Computed values

ZrPd3 (space group No. 139) | LDA | min. optical phonon freq. at Γ (imag. as negative) 146.6 cm^-1
Cs2HgClBr3 (space group No. 71) | PET-OMAD-S+D3(BJ) (machine-learned potential) | min. optical phonon freq. at Γ (imag. as negative) 30.60 cm^-1